First-principles data

When one impact of a neutral 25 eV Ar atom on initially bare monoclinic HfO2(-111), after adding 10.7 HF per nm² (incident along the normal, aimed at a point 0.1 Å from the highest Hf atom, on a line that passes 1.08 Å from F 1.5 Å above the top and 1.79 Å from F 0.9 Å above the top, slab at 0 K, at the moment of the greatest force on the projectile) is calculated with r²SCAN (remark: not checked against measurements; one trajectory, not a mean), the potential energy (relative to the slab at rest and the projectile far away) is 11.59 eV.